Simulation summary

Within BEEF-vdW on rev-vdW-DF2 geometries, an ordered monolayer of the phosphonic acid C10H6F17O3P (R-PO(OH)2 → RPO3H* + ½ H2, R = 1H,1H,2H,2H-perfluorodecyl) on clean Ti(0001) single-crystal surface (2.25 molecules per nm², 1 per cell) (remark: not checked against measurements; r2SCAN+rVV10's magnetism here may be an artefact; without spin, though the layer may be magnetic) is found to have a ΔE<sub>rxn</sub> per molecule (vs uncoated surface + gas, negative if favourable) of -4.49 eV. An ordered monolayer of the thiol C11H24OS (R-SH → RS* + H*, R = 11-hydroxyundecyl, H* on a surface anion) on clean rutile TiO<sub>2</sub>(110) (3.49 molecules per nm², 2 per cell) was studied in BEEF-vdW on rev-vdW-DF2 geometries (remark: not checked against measurements; sensitive to the slab's thickness; protons moved, so the layer isn't quite the equation's product), where its ΔE<sub>rxn</sub> per molecule (vs uncoated surface + gas, negative if favourable) equals -1.03 eV. An ordered monolayer of the phosphonic acid C10H6F17O3P (R-PO(OH)2 → RPO3* + H2, R = 1H,1H,2H,2H-perfluorodecyl) on clean Co(0001) single-crystal surface (3.17 molecules per nm², 1 per cell) was studied in rev-vdW-DF2 (remark: not checked against measurements), where its ΔE<sub>rxn</sub> per molecule (vs uncoated surface + gas, negative if favourable) equals -1.92 eV, its area-normalized reaction energy with respect to the uncoated substrate and the vapor (negative values favorable) equals -6.1 eV/nm² and its work function of the unfunctionalized surface equals 5.23 eV. Within optB88-vdW on rev-vdW-DF2 geometries, an ordered monolayer of the alcohol C8H18O (R-OH → RO* + H*, R = octyl, H* on a surface anion) on uncovered (10-10) surface of hexagonal wurtzite-type ZnO (4.47 molecules per nm², 3 per cell) (remark: not checked against measurements; protons moved, so the layer isn't quite the equation's product) is found to have a ΔE<sub>rxn</sub> per molecule (vs uncoated surface + gas, negative if favourable) of -2.29 eV. Within rev-vdW-DF2, an ordered monolayer of the alcohol C12H26O (R-OH → RO* + ½ H2, R = dodecyl) on clean Rh(111) single-crystal surface (5.36 molecules per nm², 1 per cell) (remark: not checked against measurements) is found to have a ΔE<sub>rxn</sub> per molecule (vs uncoated surface + gas, negative if favourable) of -1.13 eV, an area-normalized reaction energy with respect to the uncoated substrate and the vapor (negative values favorable) of -6.0 eV/nm² and a work function of the unfunctionalized surface of 5.46 eV. An ordered monolayer of the sulfonic acid C12H26O3S (R-SO3H → RSO3* + H*, R = dodecyl, H* on a surface anion) on bare β-Ga2O3(010) (1.46 molecules per nm², 1 per cell) was studied in optB88-vdW on rev-vdW-DF2 geometries (remark: not checked against measurements; the uncoated surface has a lower, rebuilt form), where its ΔE<sub>rxn</sub> per molecule (vs uncoated surface + gas, negative if favourable) equals -4.69 eV. Within r2SCAN+rVV10 on rev-vdW-DF2 geometries, an ordered monolayer of the thiol C10H5F17S (R-SH → RS* + ½ H2, R = 1H,1H,2H,2H-perfluorodecyl) on clean Ni(111) single-crystal surface (3.21 molecules per nm², 1 per cell) (remark: not checked against measurements) is found to have a ΔE<sub>rxn</sub> per molecule (vs uncoated surface + gas, negative if favourable) of -2.77 eV and a work function of the unfunctionalized surface of 5.02 eV. An ordered monolayer of C6H6O (R-OH → RO* + H*, R = phenyl, H* on a surface anion) on bare m-WO<sub>3</sub>(001) surface (3.69 molecules per nm², 2 per cell) was studied in r2SCAN+rVV10 on rev-vdW-DF2 geometries (remark: not checked against measurements; protons moved, so the layer isn't quite the equation's product), where its ΔE<sub>rxn</sub> per molecule (vs uncoated surface + gas, negative if favourable) equals -1.41 eV. Within optB88-vdW on rev-vdW-DF2 geometries, an ordered monolayer of the amine C10H6F17N (R-NH2 → RNH2*, R = 1H,1H,2H,2H-perfluorodecyl) on pristine GaN(10-10) (2.03 molecules per nm², 1 per cell) (remark: not checked against measurements; protons moved, so the layer isn't quite the equation's product) is found to have a ΔE<sub>rxn</sub> per molecule (vs uncoated surface + gas, negative if favourable) of -3.35 eV. An ordered monolayer of the thiol C11H22S (R-SH → RS* + ½ H2, R = undec-10-enyl) on pristine TiN(100) (3.2 molecules per nm², 2 per cell) was studied in optB88-vdW on rev-vdW-DF2 geometries (remark: not checked against measurements), where its ΔE<sub>rxn</sub> per molecule (vs uncoated surface + gas, negative if favourable) equals -2.42 eV. An ordered monolayer of the phosphonic acid C6H7O3P (R-PO(OH)2 → RPO3H* + ½ H2, R = phenyl) on bare θ-TaN(0001), ending in Ta (4.48 molecules per nm², 2 per cell) was studied in optB88-vdW on rev-vdW-DF2 geometries (remark: not checked against measurements; the uncoated surface has a lower, rebuilt form; a packing with broken molecules is lower, so the layer may not last), where its ΔE<sub>rxn</sub> per molecule (vs uncoated surface + gas, negative if favourable) equals -3.80 eV. Within optB88-vdW on rev-vdW-DF2 geometries, an ordered monolayer of the phosphonic acid C12H11O3P (R-PO(OH)2 → RPO3H* + ½ H2, R = biphenyl-4-yl) on bare Ir(111) (3.93 molecules per nm², 2 per cell) (remark: not checked against measurements; a thicker slab probably binds a little more strongly) is found to have a ΔE<sub>rxn</sub> per molecule (vs uncoated surface + gas, negative if favourable) of -2.45 eV. An ordered monolayer of the thiol C7H8S (R-SH → RS* + ½ H2, R = benzyl) on bare Al(111) (4.84 molecules per nm², 2 per cell) was studied in rev-vdW-DF2 (remark: not checked against measurements; a thicker slab binds a little more weakly), where its ΔE<sub>rxn</sub> per molecule (vs uncoated surface + gas, negative if favourable) equals -1.54 eV and its area-normalized reaction energy with respect to the uncoated substrate and the vapor (negative values favorable) equals -7.5 eV/nm². Within BEEF-vdW on rev-vdW-DF2 geometries, an ordered monolayer of the thiol C6H6S (R-SH → RS* + H*, R = phenyl, H* on a surface anion) on bare tetragonal SrTiO3(001), SrO-ended (4.95 molecules per nm², 3 per cell) (remark: not checked against measurements; protons moved, so the layer isn't quite the equation's product) is found to have a ΔE<sub>rxn</sub> per molecule (vs uncoated surface + gas, negative if favourable) of -1.11 eV. An ordered monolayer of the amine C10H6F17N (R-NH2 → RNH2*, R = 1H,1H,2H,2H-perfluorodecyl) on bare WC(0001), ending in W (3.42 molecules per nm², 1 per cell) was studied in BEEF-vdW on rev-vdW-DF2 geometries (remark: not checked against measurements), where its ΔE<sub>rxn</sub> per molecule (vs uncoated surface + gas, negative if favourable) equals -1.89 eV and its work function of the unfunctionalized surface equals 5.10 eV. An ordered monolayer of the thiol C11H24S (R-SH → RS* + ½ H2, R = undecyl) on pristine RuAl(110) (3.99 molecules per nm², 1 per cell) was studied in r2SCAN+rVV10 on rev-vdW-DF2 geometries (remark: not checked against measurements; r2SCAN+rVV10's magnetism here may be an artefact), where its ΔE<sub>rxn</sub> per molecule (vs uncoated surface + gas, negative if favourable) equals -3.14 eV and its work function of the unfunctionalized surface equals 4.81 eV.